Simulation summary

At the DFT (r2SCAN) level, Ti5HfN6 (C2/m) shows a ρ_calc of 7.03 g/cm^3, a decomposition energy ΔE_d (compound minus competing phases) of 21 meV atom⁻¹, an energy of cohesion of 6.79 eV per atom and an electronic DOS g(E_F) of 0.41 per eV per atom.